silicon (Fd-3m, cubic), ordered alloy formed by replacing 1 out of every 16 Si atoms with Mg, neutral Si15Mg cell of symmetry F-43m, in tension along [111], other stresses relaxed
functional: DFT (PBEsol)
remark: not checked against measurements; the structure may change to another form before the highest stress; earlier instabilities weren't tested
ideal tensile strength (ITS, first local maximum in true stress): 14.5 GPa
engineering strain at the peak of the tensile stress–strain curve: 17.2 %
relative change in ideal tensile strength (ITS) compared with the undoped material: -28.2 %

reaction HI* + O* → OH* + I* on Ru/Si-terminated CsCl-type RuSi(110)
functional: harmonic transition-state theory on RPBE//rev-vdW-DF2
remark: no saddle was found on the path
log10 of the forward rate coefficient in s⁻¹ per surface site at 200 °C, for unit coverages of the reactants: 13.0
log10 of the forward rate coefficient in s⁻¹ per surface site at 300 °C, for unit coverages of the reactants: 13.1
log10 of the forward rate coefficient in s⁻¹ per surface site at 400 °C, for unit coverages of the reactants: 13.1
log10 kb (s⁻¹ per site, unit coverages) at 300 °C: 0.8

N2H4* → 2 NH2* on Cp-precovered Ru(0001) (1.3 Cp/nm²), 1.59 nm² cell
functional: harmonic transition-state theory on r2SCAN+rVV10//rev-vdW-DF2
remark: the same calculation in rev-vdW-DF2 missed its lab check on clean surfaces' barriers
log10(kf/s⁻¹) at 200 °C: 9.8
log10(kf/s⁻¹) at 300 °C: 10.3
log10(kf/s⁻¹) at 400 °C: 10.7
log10 kb (s⁻¹ per site, unit coverages) at 300 °C: -7.9

indium gallium zinc oxide (R3m, rhombohedral), Ce incorporated on the Ga sublattice (Ce_Ga)
functional: DD-RSH-CAM
remark: not checked against measurements
spectral width of the emission at T = 300 K (h⁺ capture, initial q = 0): 0.75 eV

cyclo[CH(SiI)CHCHCHCH] ring on Ni-terminated Ni2Si(100), δ phase, axes ordered b < a < c
functional: r2SCAN+rVV10//rev-vdW-DF2
remark: the same calculation in rev-vdW-DF2 missed its lab check
ΔEf [HI(g)/SiH4(g)/CH4(g)/H2(g) reference]: 2.87 eV

Y2Ir3Si5 (Ibam, orthorhombic), r2SCAN structure, axes c < a < b
functional: LAK
G/A (ballistic) across (001): 0.293 ×10¹⁵ S/m²
G/A (ballistic) across (100): 0.221 ×10¹⁵ S/m²
G/A (ballistic) across (010): 0.239 ×10¹⁵ S/m²
G/A (ballistic) across (110): 0.240 ×10¹⁵ S/m²
G/A (ballistic) across (101): 0.280 ×10¹⁵ S/m²
G/A (ballistic) across (011): 0.284 ×10¹⁵ S/m²

amorphous Al2O3 surface with 7.2 OH groups per nm² after bis(tert-butylimido)bis(dimethylamido)molybdenum reacts with O-H* to form O-Mo(NtBu)2(NMe2)* and release dimethylamine, reaction Mo(NtBu)2(NMe2)* + H2 → MoH(NtBu)2* + HNMe2, 2.22 nm² cell, gas at 10 Pa
functional: transition-state theory on HSE06-D3(BJ)//r2SCAN+rVV10
remark: not checked against measurements; one patch of a glass that a learned potential made; the precursor's own reaction is doubtful; the slab has a lower form
log10 of the net rate per site in s⁻¹ at 150 °C, ignoring competing reactions: -15.0
log10 of the net rate per site in s⁻¹ at 250 °C, ignoring competing reactions: -11.6
log10 of the net rate per site in s⁻¹ at 350 °C, ignoring competing reactions: -9.4
log10 of the net rate per site in s⁻¹ at 450 °C, ignoring competing reactions: -7.7

C2H2_ads on molybdenum (321)
functional: detailed balance with unit sticking on RPBE//rev-vdW-DF2
remark: the same calculation in rev-vdW-DF2 missed its lab check on binding energies
common logarithm of the desorption rate coefficient k_des in s⁻¹ at 200 °C: -16.2
common logarithm of the desorption rate coefficient k_des in s⁻¹ at 300 °C: -10.4
common logarithm of the desorption rate coefficient k_des in s⁻¹ at 400 °C: -6.4

gas-phase reaction AlCl2(NHEt) → AlCl2(NH2) + C2H4
functional: transition-state theory on CCSD(T)//PBE0-D3(BJ)
remark: not checked against measurements
log10 of the HPL rate constant k∞ in s⁻¹ at 200 °C: -22.2
log10 of the HPL rate constant k∞ in s⁻¹ at 300 °C: -15.9
log10 of the HPL rate constant k∞ in s⁻¹ at 400 °C: -11.5

gas-phase reaction HfEt(NMe2)3 → Hf(NMe2)3 + Et
functional: a collision-limit estimate on ωB97M-V//PBE0-D3(BJ)
remark: not checked against measurements
log10 of the upper limit to the high-pressure-limit rate constant (s⁻¹) at 200 °C: -15.3
log10 of the upper limit to the high-pressure-limit rate constant (s⁻¹) at 300 °C: -9.3
log10 of the upper limit to the high-pressure-limit rate constant (s⁻¹) at 400 °C: -5.0

Pb2ZrTiO6 (R3m), Al on Zr's site, with the pure elements as reservoirs
functional: hybrid DFT (HSE06)
remark: a hybrid suits this metal reservoir poorly; not checked against measurements
defect formation energy E^f for a mid-gap Fermi level: 2.46 eV
defect charge state q (EF at midgap): -1 e
energy of formation for net charge +3 with the electron chemical potential at the VBM: 2.65 eV
energy of formation for net charge -1 with the electron chemical potential at the VBM: 4.43 eV

densified SiO2 glass, one NH3 molecule, at one cell's bottleneck, in a ring of 8 Si and 8 O atoms, centred 1.74 Å from the nearest atom of the undisturbed glass, closest contact H to O 1.82 Å
functional: r2SCAN+rVV10
remark: the glass is a bond-switching model; one of the path's saddles is unconfirmed, so the barrier may be too low; a lower path may be missing
length of the jump through the saddle point: 4.1 angstrom
largest shift in position of a glass atom from before to after the hop: 0.6 angstrom
barrier height of that single hop above the higher of its two minima, at coarser numerical settings: 0.94 eV
barrier height of that single hop above the lower of its two minima, at coarser numerical settings: 1.23 eV

gas-phase dissociation PhOMe⁻ (in loosely held pieces) → C7H7O⁻ (SMILES [CH2]Oc1ccccc1) + H, parent molecule: anisole
functional: ωB97M-V//ωB97X-D3(BJ)
remark: not checked against measurements; the ion is at best metastable
ΔE_diss(0 K): 3.16 eV

bare Rh(111), O atom (bonded to C) of intact adsorbed COS, coverage 1.01 per nm²
functional: r2SCAN ΔSCF on r2SCAN+rVV10 geometries
remark: its lab check passed, but had no case like this; at best metastable, as a reacted form is lower
O 1s BE (vs. EF, one-point calibration to experiment): 532.63 eV

a-HfO2 slab with 6.7 surface OH per nm², benzaldehyde adsorbed, 1.19 nm² cell
functional: transition-state theory on HSE06-D3(BJ)//r2SCAN+rVV10
remark: not checked against measurements; one patch of a glass that a learned potential made
Arrhenius Ea for molecular desorption at 250 °C: 1.34 eV
log10 of the first-order rate constant for molecular desorption in s⁻¹ at 150 °C: 2.1
log10 of the first-order rate constant for molecular desorption in s⁻¹ at 250 °C: 5.1
log10 of the first-order rate constant for molecular desorption in s⁻¹ at 350 °C: 7.2
log10 of the first-order rate constant for molecular desorption in s⁻¹ at 450 °C: 8.6

the reaction SiH3Br* → SiH3* + Br* on Si-terminated tetragonal MoSi2(112)
functional: harmonic transition-state theory on RPBE//rev-vdW-DF2
remark: the reactant is unbound in this method, so this means little
log10(kf/s⁻¹) at 200 °C: 7.8
log10(kf/s⁻¹) at 300 °C: 8.5
log10(kf/s⁻¹) at 400 °C: 8.9

Hf(NEtMe)4 adsorbed on 4H-SiC(0001), with one H on each top Si atom, coverage 0.64 per nm², intact
functional: rev-vdW-DF2//r2SCAN+rVV10
remark: not checked against measurements
adsorption energy, defined as E(adsorbate/surface) − E(surface) − E(free adsorbate): -0.58 eV

hydrogenated amorphous silicon carbide (SiC:H) with 42% H (modelled as Si40C44H60), one Ne atom
functional: PBE0-D3(BJ) on r2SCAN+rVV10 geometries
remark: not checked against measurements; the glass is a bond-switching model
binding energy at the deepest site in the host (free gas as zero, negative if bound, median across 5 cells): -0.02 eV

polar Pca2₁ phase of ZrO2 with 6.25 cat.% Ge, (111) film at +1% biaxial strain, one quasi-random Zr30Ge2O64 cell
functional: HSE06 on r2SCAN+rVV10 geometries
remark: not checked against measurements
calculated E_gap (counting any defect levels): 5.47 eV

aqueous conversion of [SnCl2(H2O)4]²⁺ (octahedral, singlet) to [SnCl2(H2O)5]²⁺ (pentagonal bipyramidal, singlet), balanced by liquid water
functional: PBE0-D3(BJ)/SMD//B3LYP-D4 with no outer waters
remark: not checked against measurements
standard-state Gibbs free energy change (25 °C): 16.1 kJ mol⁻¹

YF3(010), ligand transfer F* + BCl3 → Cl* + BFCl2, which hands Cl to a top Y atom (originally bonded to 8 F), 1.66 nm² cell
functional: rev-vdW-DF2//r2SCAN+rVV10
remark: not checked against measurements
E_ads of the reactant prior to reaction (more negative = stronger binding): -0.70 eV
overall reaction energy, separated reactants to separated products: -0.39 eV
energy of the adsorbed products relative to the separated reactants, before desorption: -0.60 eV
reaction energy of the product desorption step: 0.21 eV

SiF3I* → SiF3* + I* step on the Si-terminated PtSi(011) slab (axes b < a < c)
functional: optB88-vdW//rev-vdW-DF2
remark: not checked against measurements
reaction energy at infinite separation of the adsorbed species: -1.46 eV

electron-impact fragmentation of GaFBr gas into the cation GaF⁺ and the atomic anion Br⁻
functional: B2GP-PLYP-D3(BJ)//ωB97X-D3(BJ)
remark: not checked against measurements
thermochemical reaction threshold ΔE(0 K): 8.63 eV

dissociation of adsorbed TaNCl4 into adsorbed TaCl4 and adsorbed N on the N-terminated (10-11) surface of ε-TaN
functional: RPBE//rev-vdW-DF2
remark: this method puts whole depositions too far uphill
reaction energy at infinite separation of the adsorbed species: -0.62 eV

non-crystalline In–Ga–Zn oxide with [In]:[Ga]:[Zn] = 1:3:6, Ga atom (bonded to 4 O at 1.79 to 1.89 Å), defect-free, quenched sample 2
functional: DFT (r2SCAN)
remark: such values missed their lab check; a learned potential made the glass
nuclear quadrupole coupling constant C_Q of ⁷¹Ga: 20.3 MHz
asymmetry parameter of the nuclear quadrupole interaction: 0.88

decomposition of surface-bound CHNH2 to surface-bound CHNH and hydrogen adatom on W(110)
functional: optB88-vdW//rev-vdW-DF2
remark: the same calculation in rev-vdW-DF2 missed its lab check
forward activation barrier from the adsorbed reactant: 0.77 eV

amorphous Si3N4 with 4.3 NH2 and 4.3 NH per nm², reaction [C5H7O2]* + Mo(cht)(CO)3 → [C5H7O2]Mo(cht)(CO)2* + CO (Mo(cht)(CO)3 = tricarbonyl(cycloheptatriene)molybdenum) at a full inhibitor layer of acetylacetone (enol) (bound by Hacac + NH2* → C5H7O2* + NH3; 3.4 per nm²), less one molecule per cell,, 1.16 nm² cell, gas at 10 Pa
functional: transition-state theory on optB88-vdW//r2SCAN+rVV10
remark: not checked against measurements; its edge-sharing tetrahedra may be unusually reactive; one patch of a glass that a learned potential made; the slab has a lower form; with estimated vibrations
base-10 logarithm of the product desorption rate constant in s⁻¹ at 250 °C: 13.0

splitting of a free TaFCl2 molecule into neutral TaCl2 and F fragments
functional: r2SCAN-D4//ωB97X-D3(BJ)
remark: not checked against measurements; a ground state's spin is unsure
bond dissociation energy (BDE) at 0 K: 6.48 eV

pristine TiN (100) facet, C atom (in C8H10O2Ru; bonded to 3 H and C; 3.3 Å above the adsorbate-free surface's top heavy atom) of the adsorbed product of the step Ru(dmbd)(CO)3 → Ru(dmbd)(CO)2* + CO* (dmbd = 2,3-dimethylbutadiene), coverage 0.86 per nm²
functional: RPBE ΔSCF on r2SCAN+rVV10 geometries
remark: not checked against measurements; the product may have lower forms
core-level C 1s binding-energy shift (relative to C bonded to 3 H and C in gaseous Ru(dmbd)(CO)3, after adding the adsorbate-free surface's work function): -2.87 eV

polar orthorhombic (Pca21) ZrO2 with Y on 6.25% of the cation sites and compensating vacancies on 1.56% of the O sites, (111) film at +2% biaxial strain, one quasi-random Zr30Y2O63 cell, single domain, axis 1 the long one and 3 along the polarization as counted from fluorite
functional: DFT (PBEsol)
remark: not checked against measurements
e33: -1.32 C/m2
e31: -1.97 C/m2
e32: -1.94 C/m2
e15: -0.30 C/m2
e24: 0.82 C/m2

gaseous Ge(OH)(OtBu), name: (tert-butoxo)(hydroxo)germanium
functional: PBE0-D3(BJ)//ωB97X-D3(BJ)
remark: not checked against measurements
IP_vert: 9.16 eV
adiabatic ionization energy: 8.82 eV
adiabatic electron affinity (EA_a): 0.23 eV
vertical detachment energy of the anion: 0.64 eV

gaseous GaH(OH2)⁻, doublet, in loosely held pieces, anion of: aquahydridogallium
functional: ωB97X-D3(BJ)
Hirshfeld partial charge on gallium: -0.58 e
Hirshfeld spin density on Ga: 0.88